Calculated properties

We ran r²SCAN on NbPt in Pnma and found that its net magnetization is 0.00 μB/atom. We ran r2SCAN with spin-orbit coupling on Tl2PtF6 in Fm-3m and found that its valley splitting at the valence band maximum (r2SCAN) is 0.000 meV. When MgSbS2Br in C2/m is calculated with r2SCAN+rVV10, the calculated band gap is 2.19 eV. We ran G0W0@r2SCAN on behoite (beryllium dihydroxide) and found that its calculated G0W0+SOC direct band gap is 9.09 eV and its calculated minimum direct gap minus fundamental gap from G0W0 with spin-orbit coupling is 0.00 eV. As measured, CuAlO2 (R-3m) has a density of 5.06 g/cm³ (delafossite). When delafossite CuAlO2 in R-3m is calculated with r²SCAN, the D_calc is 5.14 g/cm3, the decomposition energy (negative if stable) is -27 meV atom⁻¹ and the atomization energy per atom is 5.58 eV atom⁻¹. When NaMnVF6 in P42nm is calculated with r2SCAN+U, the calculated direct band gap is 1.85 eV. We ran G0W0@r2SCAN (with r2SCAN's spin-orbit coupling added) on CsLuO2 in R-3m and found that its calculated minimum direct gap minus fundamental gap from G0W0 with spin-orbit coupling is 0.34 eV. We ran r²SCAN on LiOCN in I-4 and found that its volume per atom is 12.3 Å3/atom. When NiHAsO4·H2O in Cmc21 is calculated with r2SCAN+U, the formation energy per atom is -1.27 eV atom⁻¹. When CsAs in C2221 is calculated with r²SCAN, the net magnetization is 0.00 μB/atom. We ran r2SCAN+U on Mn2TaMoO6 in R3 and found that its maximum atomic magnetic moment μ_max is 4.15 Bohr magnetons, its volume magnetization μ0M is 0.00 T and its energy of the lowest non-ferromagnetic order relative to the ferromagnetic state is -68 meV per magnetic atom. We ran r²SCAN on K2NiMn2S4 in C222 and found that its D_calc is 3.07 g/cm3, its decomposition energy (negative if stable) is 60 meV atom⁻¹ and its atomization energy per atom is 3.83 eV atom⁻¹.